First-principles data

InCl$_{3}$ on the 2×1 reconstructed Si(100) surface terminated by one Cl per dimer atom, coverage 0.85 per nm², intact by rev-vdW-DF2//r²SCAN+rVV10 (remark: not checked against measurements; counts from the monomer, though the vapour can be largely dimers) -> E$_{ad}$ (negative values indicate attraction to the surface) -0.42 eV
isolated Zr⁰–Hg⁰ atom pair, lowest electronic state found, spin-unrestricted by scalar-relativistic r²SCAN -> ⟨S²⟩ at 1.4 Å 6.01, ⟨S²⟩ at 1.5 Å 6.01, ⟨S²⟩ at 1.6 Å 6.01, ⟨S²⟩ at 1.8 Å 6.01, ⟨S²⟩ at 2 Å 6.01, ⟨S²⟩ at 2.2 Å 6.01
bare (100) surface of TiN, ordered monolayer of the thiol C12H10S (R-SH → RS* + ½ H2, R = biphenyl-4-yl), 3.2 molecules per nm², 2 per cell by rev-vdW-DF2 -> average number of bonds to the surface 2 per molecule, avg. bond length, adsorbate S to substrate Ti 2.64 Å
wurtzite Al$_{0.67}$Sc$_{0.33}$N alloyed with La at 2.08% of the cation sites, stress-free, one quasi-random Al31Sc16LaN48 cell by LDA (remark: the same calculation in HSE06 missed its lab check) -> computed bandgap (counting any defect levels) 3.13 eV
scission of N(CH$_{3}$)$_{2}$* into CH$_{3}$NCH$_{2}$* and H* on the (011) face of PtSi terminated by Si (axes b < a < c) by harmonic transition-state theory on rev-vdW-DF2 (remark: this method missed its lab check on barriers) -> base-10 logarithm of the forward reaction rate constant in s⁻¹ at 200 °C 5.2, base-10 logarithm of the forward reaction rate constant in s⁻¹ at 300 °C 6.4, base-10 logarithm of the forward reaction rate constant in s⁻¹ at 400 °C 7.3, log10 of the site-normalized backward rate constant in s⁻¹ at unit coverages, 300 °C 6.7
Mn single atom on freestanding graphene with a V$_{6}$ hole (one C6 ring removed) edged by 6 substitutional O atoms, where it lands by r²SCAN+rVV10 (remark: this method missed its lab check) -> out-of-plane distance from the center plane of the sheet 0.42 Å
EI fragmentation pathway BiH + e⁻ → Bi⁺ + H + 2e⁻ (gas phase) by ωB97M-V//ωB97X-D3(BJ) (remark: not checked against measurements; an atom's spin-orbit lowering may be too small) -> thermochemical threshold at 0 K 9.46 eV
WCl$_{3}$Br$_{2}$⁺ → Br⁺ + WCl$_{3}$Br in the gas phase by ωB97M-V//ωB97X-D3(BJ) (remark: not checked against measurements; far from the other functionals) -> ΔE of dissociation at 0 K 4.93 eV
LuO⁺ formation from gas-phase LuOF (e⁻ + LuOF → LuO⁺ + F + 2e⁻) by CCSD(T)//ωB97X-D3(BJ) (remark: not checked against measurements) -> thermochemical threshold at 0 K 12.40 eV
fully strained (unrelaxed in-plane) epitaxial Os layer on Pt(110), 3 monolayers by r²SCAN+rVV10 (remark: the program warned about an electronic state; the slab's magnetism may be an artefact) -> work function, φ 4.65 eV, nearest-neighbor distance from the first layer to substrate Pt 2.72 Å, Bader charge q per atom, first atomic layer 0.27 e, layer-resolved Hirshfeld spin moment per atom of the top layer, absolute value 0.02 μB, top-layer d-band center, ε$_{d}$ − E$_{F}$ -1.77 eV
CH$_{3}$CHCH(ads) on NiAl(110) with Al/Ni termination by rev-vdW-DF2 -> d(C_ads–Al_surf), shortest 1.98 Å, d(C_ads–Ni_surf), shortest 2.11 Å, maximum C-H bond length within the adsorbate 1.14 Å, largest C-C bond length inside the adsorbate 1.50 Å
R-type WSe$_{2}$ homobilayer switching from AbA BcB to AbA CaC stacking by interlayer sliding, sites lettered from the bottom, anions in capitals by r²SCAN+rVV10 (remark: not checked against measurements) -> interlayer binding energy per unit area 21.25 meV/Å², interlayer sliding barrier 14.36 meV per unit cell, sliding energy barrier per unit area 1.519 meV/Å², maximum interlayer shear stress 401 MPa, C$_{11}$ (2D, monolayer) 132.2 N/m, C$_{12}$ (2D, monolayer) 25.9 N/m